a-Zn₃₀.₉Ga₁₅.₂O₅₃.₈ | r2SCAN+rVV10 (remark: a learned potential made the glass) | cv (harmonic, 500 K) 0.572 J/(g K) | cv (harmonic, 600 K) 0.589 J/(g K)
a-Si₂₃.₇Ca₁₇.₁O₄₈.₅N₁₀.₇ | r2SCAN+rVV10 (remark: a learned potential made the glass) | cv (harmonic, 500 K) 0.906 J/(g K) | cv (harmonic, 600 K) 0.954 J/(g K)
a-Al₁₅.₂Hf₁₄.₄Mg₉.₄O₆₁ | r2SCAN+rVV10 (remark: a learned potential made the glass) | cv (harmonic, 100 K) 0.149 J/(g K) | cv (harmonic, 150 K) 0.241 J/(g K) | cv (harmonic, 200 K) 0.318 J/(g K) | cv (harmonic, 250 K) 0.378 J/(g K) | cv (harmonic, 300 K) 0.423 J/(g K) | cv (harmonic, 400 K) 0.483 J/(g K)
a-Si₃₉.₃O₂₄.₉N₃₅.₈ | r2SCAN+rVV10 (remark: a learned potential made the glass) | cv (harmonic, 100 K) 0.188 J/(g K) | cv (harmonic, 150 K) 0.340 J/(g K) | cv (harmonic, 200 K) 0.478 J/(g K) | cv (harmonic, 250 K) 0.599 J/(g K) | cv (harmonic, 300 K) 0.702 J/(g K) | cv (harmonic, 400 K) 0.857 J/(g K)